## amorphous Hf47Si31Zr22 oxide
r2SCAN+rVV10 results
remark: a learned potential made the glass
electronic dielectric constant: 3.71
static dielectric constant: 13.9

## amorphous H40N30B20Si10 at 2.261 g/cm³
r2SCAN+rVV10 results
remark: a learned potential made the glass
electronic dielectric constant: 4.12
static dielectric constant: 7.75

## a-Si$_{0.66}$Y$_{0.23}$P$_{0.11}$O$_{1.94}$
r2SCAN+rVV10 results
remark: a learned potential made the glass
electronic dielectric constant: 2.49
static dielectric constant: 6.43

## a-Ge$_{32}$S$_{54}$Sn$_{14}$
r2SCAN+rVV10 results
remark: a learned potential made the glass
electronic dielectric constant: 9.02
static dielectric constant: 24.7